Computed values

Formula  Theory  Remark  ΔE‡_fwd relative to the local minimum adjoining the TS on the reactant side [eV]  Reverse activation barrier from the local minimum immediately after the transition state [eV]
reaction NH* → H* + N* on Ni2Al3(10-11)  non-spin-polarized r2SCAN+rVV10//rev-vdW-DF2  the same calculation in rev-vdW-DF2 missed its lab check; these minima needn't be the lowest  1.511  1.881